Calculated properties

TM run on Ta2S3 (space group #182), Hf-on-Ta substitution (site 1 of 3), 1 in 24 finished: DOS within ~0.4 eV of EF = 0.450 states/eV per atom
GGA-PBEsol run on CaCs4F5 (space group #87), neutral native Ca interstitial, 30-atom cell, from the pure elements finished: E_f = 2.20 eV
r²SCAN run on RuNb5 (110) (space group #123), 9.1 Å film finished: work function Φ = 4.41 eV
r²SCAN run on Fe12B5Si (space group #71), neutral B-on-Fe antisite defect (14-fold site), 36-atom cell (remark: doubtful: the cells may differ in a second way, such as a distortion that only some of them made, so their differences needn't come from the stated change) finished: DOS within ~0.4 eV of EF = 0.520 states/eV per atom, electron spin polarization in an energy window around EF = -32.36 %, net μ_spin per cell = 52.47 μB, largest on-site spin moment = 2.706 μB
r2SCAN-L run on L12 Ru3Nb, Pb-on-Nb substitution, 1 in 8 (remark: doubtful: it includes the strain energy of another functional's geometry) finished: substitution energy = 2.80 eV
MACE-MPA-0 (machine-learned potential) run on 6R-TaSe2, Pb-on-Ta substitution (site 2 of 2), 1 in 8 (remark: doubtful: it includes the strain energy of another functional's geometry) finished: substitution energy = 3.30 eV
GGA-PBEsol run on V2CaO5 (space group #11), H-on-O substitution (next to 3 V), 1 in 20 (remark: doubtful: the cell isn't fully relaxed) finished: net μ_spin per cell = 0.999 μB, largest on-site spin moment = 0.890 μB
HSE run on InLiSi2O6 clinopyroxene, Sb-on-Si substitution, 1 in 8 finished: calculated E_gap (HOMO-LUMO) = 1.878 eV, net μ_spin per cell = 1 μB, largest on-site spin moment = 0.370 μB
r²SCAN run on AsP, Ge-on-As substitution in a sheet, 6.25% Ge finished: net μ_spin per cell = 1 μB, largest on-site spin moment = 0.204 μB
MACE-MPA-0 (machine-learned potential) run on GaIn2P3 (space group #8), neutral vacant In site (site 3 of 4), 36-atom cell, from the pure elements finished: E_f = 2.49 eV
TPSS run on Pb5SSe3Te (100) (space group #107), 8.7 Å film finished: calculated min. direct gap = 1.161 eV
r²SCAN run on NiPtCo4Fe6 (space group #99), Al-on-Co substitution (site 3 of 4), 25% Al finished: a = 2.752 Å, c-axis lattice parameter = 19.11 Å, mean dopant-site bond length (CN = 8) = 2.592 Å, per-atom volume change ΔV/V0 = 1.481 %